First-principles data

When interstitial N in rutile TiO2 (P42/mnm) is calculated with HSE06 (remark: a lower state may be missing; the host's gap is unsure; this method missed its lab check), the E(+3/-1) - E_VBM is 2.17 eV, the E_CBM - E(+3/-1) is 1.24 eV, the E(-1/-3) - E_VBM is 2.82 eV and the E_CBM - E(-1/-3) is 0.59 eV.
We ran HSE06 on an As dopant on a Mo site (As_Mo) in α-MoTe2 (remark: a charge may not be stable; this method missed its lab check) and found that its E(-1/-2) - E_VBM is 1.02 eV and its E_CBM - E(-1/-2) is 0.19 eV.
We ran r2SCAN on a C dopant on a Si site (C_Si) in β-Si3N4 (P6_3/m) (in its lowest form at each charge) (remark: one charge would lose its carrier to a band; not checked against measurements) and found that its E(+1/0) - E_VBM is 0.00 eV, its pressure dependence of the (+1/0) level above EV, d(ET − EV)/dP is -39 meV/GPa and its pressure coefficient of the (+1/0) transition level relative to the conduction band, as depth below the CBM is 53 meV/GPa.
We ran HSE06 on an Ar interstitial (Ar_i) in B-Ta2O5 (remark: a lower state may be missing; the carriers may be the host's own; a less sure level; the host's gap is unsure; the guest may have taken a host atom's site; this method missed its lab check) and found that its E(+3/0) - E_VBM is 1.69 eV and its E_CBM - E(+3/0) is 3.07 eV.
When B on O's site in HfZrO4 (P21) (an ordered alloy, on the 2a site with 2 Zr + 1 Hf + 1 O neighbours at a mean 2.21 Å) is calculated with HSE06 (remark: the host's gap may be too narrow), the E(+3/+1) - E_VBM is 3.83 eV, the E_CBM - E(+3/+1) is 1.91 eV, the E(+1/-1) - E_VBM is 4.10 eV, the E_CBM - E(+1/-1) is 1.64 eV, the E(-1/-3) - E_VBM is 4.65 eV and the E_CBM - E(-1/-3) is 1.09 eV.
We ran HSE06 on I on Se's site in 2H-WSe2 (P63/mmc) (remark: this method missed its lab check) and found that its E(+1/0) - E_VBM is 1.23 eV and its E_CBM - E(+1/0) is 0.29 eV.
We ran HSE06 on a complex of a Mg dopant on a Hf site and a Si dopant on a Hf site (Mg_Hf–Si_Hf) in HfO2 (Pca2_1) (in its lowest form at each charge) (remark: its two charges lie on unlike sites or axes; not checked against measurements) and found that its E(-2/-3) - E_VBM is 5.16 eV, its pressure dependence of the (-2/-3) level above EV, d(ET − EV)/dP is 54 meV/GPa and its pressure coefficient of the (-2/-3) transition level relative to the conduction band, as depth below the CBM is -45 meV/GPa.
When an O interstitial (O_i) in cristobalite-like GeSe2 (I-42d) is calculated with G₀W₀@r²SCAN + r²SCAN+rVV10 relaxation energies (remark: a lower state may be missing; the guest may have taken a host atom's site; not converged with the cell's size; not checked against measurements), the E(+2/0) - E_VBM is 0.39 eV.
When substitutional Zr at the N site in a freestanding β-ZrNCl monolayer is calculated with HSE06 (remark: the carrier is lower when delocalised; an unsure charge correction; such values missed their lab check), the E(-1/-2) - E_VBM is 3.50 eV, the E_CBM - E(-1/-2) is -0.61 eV and the (-1/-2) transition level referenced to vacuum is -3.92 eV.
When O-substitutional Cl in freestanding ML BiOCl is calculated with dielectric-dependent range-separated hybrid r²SCAN (remark: the same atoms are lower as another defect; such values missed their lab check), the E(+1/0) - E_VBM is 3.67 eV, the E_CBM - E(+1/0) is 1.26 eV, the (+1/0) transition level referenced to vacuum is -5.13 eV, the E(0/-1) - E_VBM is 4.28 eV, the E_CBM - E(0/-1) is 0.65 eV and the (0/-1) transition level referenced to vacuum is -4.53 eV.
When an Ag interstitial (Ag_i) in A-La2O3 is calculated with G₀W₀@r²SCAN + r²SCAN relaxation energies (remark: a lower state may be missing; less sure for a partly filled d or f shell; r2SCAN misplaces the host's 4f levels; the host's gap may be too narrow; not converged with the cell's size; not checked against measurements), the E(+2/+1) - E_VBM is 0.76 eV and the E(+1/-1) - E_VBM is 4.19 eV.
When a Si interstitial (Si_i) in monoclinic ZrO2 (P2_1/c) is calculated with r²SCAN with HSE06 band edges (remark: a lower state may be missing; the host's gap may be too narrow), the E(+2/0) - E_VBM is 4.42 eV and the E_CBM - E(+2/0) is 0.79 eV.
When a complex of a N dopant on a C site and a F interstitial (N_C–F_i) in 4H-SiC (P6_3mc) (in its lowest form at each charge) is calculated with DD-r²SCAN (remark: the pair may not be bound; its two charges lie on unlike sites or axes; not checked against measurements), the E(+2/0) - E_VBM is 0.49 eV, the pressure dependence of the (+2/0) level above EV, d(ET − EV)/dP is -4 meV/GPa and the pressure coefficient of the (+2/0) transition level relative to the conduction band, as depth below the CBM is 7 meV/GPa.
We ran DD-RSH-CAM on an As dopant on a Zn site (As_Zn) in zinc-blende ZnSe (F-43m) (remark: a charge may not be stable) and found that its E(+3/+2) - E_VBM is 0.08 eV and its E_CBM - E(+3/+2) is 3.00 eV.
We ran r2SCAN on interstitial O in amorphous In-Ga-Zn oxide (In:Ga:Zn = 2:1:2) (at a site where it rests at charge 0 as a peroxide ion, with O bonded to Zn at 1.95 Å, In at 2.14 Å, and O bonded to In at 2.17 Å, In at 2.34 Å) (remark: a learned potential made the glass; not checked against measurements, and a related check on crystals missed; one site in one model) and found that its E(0/-2) - E_VBM is 0.84 eV.
We ran HSE06 on Zr-site Nb in free-standing 1T-ZrSe2 single layer (remark: depends on the cell's size; such values missed their lab check) and found that its E(-1/-2) - E_VBM is 1.40 eV, its E_CBM - E(-1/-2) is -0.20 eV and its (-1/-2) transition level referenced to vacuum is -4.78 eV.
We ran dielectric-dependent range-separated hybrid r²SCAN on interstitial Fe inside the layer in free-standing monolayer 1T-SnS2 (remark: the same atoms are lower as another defect; such values missed their lab check) and found that its E(+1/0) - E_VBM is 2.28 eV, its E_CBM - E(+1/0) is 1.30 eV and its (+1/0) transition level referenced to vacuum is -5.74 eV.
When a W dopant on a Sn site (W_Sn) in α-SnO is calculated with DD-RSH-CAM (remark: an unsure finite-size correction; spin-orbit coupling matters here, and is left out; less sure for a partly filled d or f shell; the host's gap may be too wide; this method missed its lab check), the E(+2/+1) - E_VBM is 0.38 eV and the E_CBM - E(+2/+1) is 0.12 eV.
We ran DD-RSH-CAM on a Ca dopant on an In site (Ca_In) in ZnInGaO4 (R3m) (remark: a lower state may be missing; the carriers may be the host's own; a charge may not be stable; the host's gap may be too wide; this method missed its lab check) and found that its E(+1/0) - E_VBM is 1.21 eV and its E_CBM - E(+1/0) is 3.26 eV.
When a Na dopant on a W site (Na_W) in tungstenite (WS2) (P6_3/mmc) is calculated with HSE06 (remark: a less sure level), the E(0/-1) - E_VBM is 0.19 eV, the E_CBM - E(0/-1) is 1.40 eV, the E(-1/-2) - E_VBM is 0.98 eV and the E_CBM - E(-1/-2) is 0.61 eV.
We ran DD-RSH-CAM on an Er dopant on an Al site (Er_Al) in α-Al2O3 (remark: the carriers may be the host's own; a charge may not be stable; the host's gap may be too wide; 4f levels left out) and found that its E(+2/+1) - E_VBM is 0.72 eV and its E_CBM - E(+2/+1) is 9.26 eV.
When a Co dopant on a Ge site (Co_Ge) in zinc-blende GeSi is calculated with HSE06 (remark: less sure for a partly filled d or f shell; this method missed its lab check), the E(0/-1) - E_VBM is 0.58 eV and the E_CBM - E(0/-1) is 0.51 eV.
When N_ad on free-standing ML InSe is calculated with r²SCAN+rVV10 + spin-orbit coupling (remark: the same atoms are lower as another defect; such values missed their lab check), the E(+1/0) - E_VBM is 0.19 eV, the E_CBM - E(+1/0) is 1.86 eV, the (+1/0) transition level referenced to vacuum is -6.05 eV, the E(0/-1) - E_VBM is 1.87 eV, the E_CBM - E(0/-1) is 0.17 eV and the (0/-1) transition level referenced to vacuum is -4.37 eV.
We ran DD-r²SCAN on an Ir interstitial (Ir_i) in quartz (SiO2) (P3_221) (net spin 0 μB at charge -1 and 1 μB at charge -2, in a metastable form at charge -1) and found that its E(-1/-2) - E_VBM is 7.70 eV and its E_CBM - E(-1/-2) is 2.88 eV.